Computed values

compound & symmetry & system & theory & volume change [%] \\
\hline
Hf2ZrSe4Te2 & P3m1 & at 3 GPa & r2SCAN+rVV10 & -7.436 \\